1. Zr₂SOH₂Br₂ in Pm, shear strain of +3.6% between the [100] and [010] directions: rev-vdW-DF2 onset energy of strong light absorption (abs. coeff. 10/μm) 2.600 eV, R at 589 nm 25.48 %, refractive index at 589 nm 3.038, extinction coefficient at 589 nm 0.000, refractive index at 193 nm 1.764, extinction coefficient at 193 nm 1.912
2. GdCdAsO in P4/nmm, -2.4% (001) biaxial strain: PBEsol largest local spin magnetic moment μ_spin 6.763 μ_B, ΔE vs. the undeformed cell 12.29 meV atom⁻¹, average in-plane stress (tensile positive) -4.511 GPa
3. Zr2MnRh in P4/mmm, P4/mmm order with 33% unlike pairs: PBEsol V/N 16.3 Å³/atom
4. Ta3PdNi2 in P4/mmm: HSE06 formation energy from the elements -0.16 eV atom⁻¹